{"formula": "Y4N2Te3 (010) surface", "sg": "C2/m, No. 12", "case": "film thickness 6.1 Å", "xc": "HSEsol", "CBM depth below vacuum [eV]": 3.07}
{"formula": "Ga6Al4P8SbAs", "sg": "Pm", "xc": "hybrid DFT (HSE06)", "remark": "doubtful: it includes the strain energy of another functional's geometry", "Ga3Al2P4As–Ga3Al2P4Sb mixing energy (R3m endmembers as reference) [meV/atom]": 0.918}
{"formula": "4Ha-NbSe2", "case": "Zn incorporated on the Nb sublattice (Zn_Nb) (site 1 of 3), dopant: Zn, 6.25%", "xc": "HISS", "remark": "doubtful: the cells may differ in a second way, such as a distortion that only some of them made, so their differences needn't come from the stated change", "average DOS within approximately ±0.4 eV of the Fermi level [states/eV per atom]": 0.452}
{"formula": "Sc2Ag2SnS6", "sg": "C2/m, No. 12", "xc": "DFT (PBEsol)", "me* [m_0]": 0.52}
{"formula": "TaWAu", "case": "(100) film, about 8 Å thick, with Pt for the outermost Au", "xc": "DFT (r2SCAN)", "average DOS within approximately ±0.2 eV of the Fermi level [states/eV per atom]": 0.635}
{"formula": "Mn3Au4", "sg": "I4/mmm, No. 139", "xc": "DFT (PBEsol)", "remark": "not the ground state", "lattice parameter along the a axis [Å]": 3.308, "lattice parameter c [Å]": 20.05, "ρ_calc [g cm⁻³]": 14.42, "avg. NN distance rNN [Å]": 2.687, "shortest interatomic distance [Å]": 2.660}
{"formula": "HfZrB4 (11-20) surface", "sg": "P6/mmm, No. 191", "case": "film thickness 9.4 Å", "xc": "r2SCAN+SOC", "average DOS within approximately ±0.2 eV of the Fermi level [states/eV per atom]": 0.410}
{"formula": "Ba3Pt7Cu2", "sg": "R-3m, No. 166", "xc": "DFT (r2SCAN)", "lattice parameter along the a axis [Å]": 5.579, "lattice parameter c [Å]": 26.29}
{"formula": "FrVTe2", "sg": "C2/c, No. 15", "xc": "v2-sregTM", "net magnetic moment μ [μB/atom]": 0.50}
{"formula": "MgGaAlSeS2Te", "sg": "P1, No. 1", "xc": "DFT (PBEsol)", "polycrystalline shear modulus in the Voigt-Reuss-Hill approximation [GPa]": 18.87, "Young's modulus (Voigt–Reuss–Hill average) [GPa]": 48.40, "highest zone-center phonon frequency of the computed cell [1/cm]": 430.0, "MgGaAlSe3Te–MgGaAlS3Te mixing energy (P1 endmembers as reference) [meV/atom]": 1.395, "Voigt-Reuss-Hill Poisson ratio ν_VRH": 0.283, "polycrystalline longitudinal sound velocity [km/s]": 4.092}
{"formula": "Sr2CoPtO6", "sg": "I4/m", "xc": "DFT (r2SCAN)", "remark": "doubtful: it relaxed to a cell whose proportions differ from the given one's by over 8%", "net magnetic moment μ [μB/atom]": 0.50}
{"formula": "HgTeSe2", "sg": "C2/m, No. 12", "case": "two-dimensional structure, 1L", "xc": "HSE06+D3", "computed smallest direct gap [eV]": 2.289}